formula, case, theory, formed Al-O bond length in the final state (FS) [Å]
"hydroxylated hexagonal La2O3(0001), with 10.0 OH per nm²", "reaction O-H* + AlEt3 → O-AlEt2* + C2H6 (first ligand exchange), 1.20 nm² cell", r2SCAN+rVV10, 1.76